Simulation summary

When the (110) surface of RuIr (I41/amd) (8.1 Å film) is calculated with GGA-PBEsol, the computed band gap is 0.0 eV. We ran rVV10+SOC on the (100) surface plane of Ba-Ga compound BaGa (I4/mmm) (3.7 Å thick) and found that its electronic DOS in a window of about ±0.2 eV centered on the Fermi energy is 1.540 states/eV per atom. We ran HSE06 hybrid DFT on a Mg-for-Zn substitution (Mg_Zn) in Zr-Ag-Zn compound ZrAgZn2 (Fm-3m) (site fraction 1/16) and found that its electronic DOS in a window of about ±0.4 eV centered on the Fermi energy is 0.346 states/eV per atom. We ran r2SCAN meta-GGA on a neutral Mo-site vacancy (V_Mo) (next to 6 S) in Mo3 Nb1 S7 Se1 (Cm) (24-atom simulation cell) (remark: doubtful: the cell, or its vacuum, may be too small for this result) and found that its electronic DOS in a window of about ±0.4 eV centered on the Fermi energy is 0.141 states/eV per atom. When neutral Nb on the vanadium site (Nb_V) in vanadium niobium tantalum carbide V2NbTa2C5 (R-3m) (40-atom simulation cell) is calculated with r2SCAN+SOC (remark: doubtful: the cells may differ in a second way, such as a distortion that only some of them made, so their differences needn't come from the stated change), the electronic DOS in a window of about ±0.4 eV centered on the Fermi energy is 0.378 states/eV per atom. When the (100) surface of TaAl (I41/amd) (9.8 Å film) is calculated with HSE06 hybrid DFT (remark: doubtful: it includes the strain energy of another functional's geometry), the surface energy σ is 2.3 J/m2. We ran GGA-PBEsol on the La-Cu-Ga compound LaCu3Ga4 (P4/mmm) and found that its electronic DOS in a window of about ±0.4 eV centered on the Fermi energy is 0.450 states/eV per atom. When Ga1 N2 S1 Zr4 (P-6m2) is calculated with r2SCAN meta-GGA, the electronic DOS in a window of about ±0.4 eV centered on the Fermi energy is 0.389 states/eV per atom. When the cesium potassium indium bromide Cs2KInBr4 (I4/mmm) is calculated with PET-OMAD-S (machine-learned potential), the atomic volume is 41 A^3/atom. When Ge1 I4 La4 Pb1 (C2/m) is calculated with r2SCAN+D3(BJ), the enthalpy of formation is -1.6 eV/atom. We ran HSE06+D3 on Hf3 S3 Se2 Te1 (Cm) and found that its lattice parameter a is 14.42 angstrom, its b is 3.713 angstrom, its c is 8.922 angstrom, its mass density is 6.692 g cm⁻³, its ⟨dNN⟩ is 2.587 angstrom and its cell angle beta (conventional cell) is 107.6 deg. We ran r2SCAN meta-GGA on the (101) surface plane of Y-Sc-Cu compound Y2ScCu3 (P4/mmm) (6.4 Å thick) and found that its computed band gap is 0.0 eV. We ran r2SCAN+rVV10 on a neutral Al-site vacancy (V_Al) in scandium gallium aluminum nitride ScGa3Al2N6 (P-4m2) (relative to the pure elements, supercell of 48 atoms) and found that its formation energy E_f is 9.2 eV. When Bi substituting for Sr in SrCa3O4 (Pm-3m) (1 in 4) is calculated with r2SCAN meta-GGA, the lattice parameter a is 4.890 angstrom, the average distance from the dopant site to its 6 nearest neighbors is 2.392 angstrom and the change in cell volume per atom is -0.675 %. We ran BEEF-vdW on the (11-20) surface plane of cadmium tin chloride CdSnCl6 (R-3) (9.4 Å thick) and found that its computed minimum direct energy gap is 1.344 eV. When a (100)-oriented sodium tetraiodoaluminate surface (I-4) (14.3 Å thick) is calculated with HISS+SOC, the computed band gap is 5.1 eV. We ran HSE06 hybrid DFT on the Ni-Zn-Ga compound Ni6ZnGa8 (R-3) and found that its electronic DOS in a window of about ±0.4 eV centered on the Fermi energy is 0.254 states/eV per atom. We ran MS-B86bl on a Sn-for-Mg substitution (Sn_Mg) in Mg-Ti-Ga compound MgTiGa2 (P4/mmm) (site fraction 1/8) (remark: doubtful: it includes the strain energy of another functional's geometry) and found that its ΔE_sub is 0.6 eV. We ran r2SCAN meta-GGA on thallous carbonate (C2/m) and found that its minimum atomic pair distance r_min is 1.280 angstrom. When the Pt-Zn-Ga compound Pt5Zn4Ga (P4/mmm) is calculated with r2SCAN meta-GGA, the lattice parameter a is 2.852 angstrom, the c is 17.54 angstrom, the mass density is 15.21 g cm⁻³, the ⟨dNN⟩ is 2.654 angstrom and the minimum atomic pair distance r_min is 2.651 angstrom. When the Ta-V-Pt compound Ta5VPt2 (P-4m2) is calculated with PBEsol+DMFT, the largest long-lived d-shell local moment in the paramagnetic state is 0.676 μB and the largest instantaneous d-shell magnetic moment is 1.975 μB. When P1 Pb6 Sn1 Te6 (P1) (two dopants in close proximity) is calculated with MS0 (remark: doubtful: it includes the strain energy of another functional's geometry), the pair interaction energy E_int (negative values indicate attraction) is 0.076 eV. When the (110) surface plane of Fe-Pt-Pd compound Fe5Pt4Pd (P2/m) (6.9 Å thick) is calculated with GGA-PBEsol, the electronic DOS in a window of about ±0.2 eV centered on the Fermi energy is 0.944 states/eV per atom, the spin polarization near EF is -57.99 % and the largest single-site spin moment (m_max) is 3.129 μB. When a neutral Ti-site vacancy (V_Ti) (site 4 of 5) in Ti-Al compound Ti5Al11 (P4mm) (32-atom simulation cell) is calculated with optB86b-vdW, the electronic DOS in a window of about ±0.4 eV centered on the Fermi energy is 0.469 states/eV per atom. When a Si-for-Ge substitution (Si_Ge) in barium gold aluminum germanide BaAuAl2Ge (I4mm) (site fraction 1/5) is calculated with PET-OMat-S (machine-learned potential), the ΔE_sub is 0.3 eV. When a Zn-for-Pt substitution (Zn_Pt) in Fe-Pt-Pd-Ni compound FePtPdNi5 (Amm2) (site fraction 1/4) is calculated with r2SCAN meta-GGA, the electronic DOS in a window of about ±0.4 eV centered on the Fermi energy is 0.852 states/eV per atom, the total magnetization of the cell is 29.39 μB and the largest single-site spin moment (m_max) is 3.306 μB. We ran HISS on the (001) surface plane of gold tin antimonide AuSn4Sb (C2/c) (8.8 Å thick) and found that its work function Φ is 4.2 eV. We ran PBEsol+U on a Tl-for-In substitution (Tl_In) (site 1 of 2) in monoclinic indium vanadate (C2/m) (site fraction 1/4) and found that its computed widest DOS gap near the Fermi level EF is 2.551 eV and its computed E_gap (HOMO-LUMO) is 2.551 eV. When the (10-10) surface plane of Ca-Cu-Bi compound CaCuBi (P63mc) (11.9 Å thick) is calculated with GGA-PBEsol, the ⟨dNN⟩ is 2.775 angstrom, the slab thickness between the outermost nuclei is 10.70 angstrom and the minimum atomic pair distance r_min is 2.552 angstrom. We ran HSE06 hybrid DFT on the (101) surface plane of Y-Sc-Ag compound YScAg4 (P4/mmm) (10.0 Å thick) (remark: doubtful: it includes the strain energy of another functional's geometry) and found that its surface energy σ is 1.4 J/m2. When the Au-Cu compound AuCu (R-3m) is calculated with optPBE-vdW, the electronic DOS in a window of about ±0.4 eV centered on the Fermi energy is 0.308 states/eV per atom. We ran DFT-LDA on the Mg-Ga-Al compound Mg5Ga4Al4 (I4/m) and found that its electronic DOS in a window of about ±0.4 eV centered on the Fermi energy is 0.362 states/eV per atom.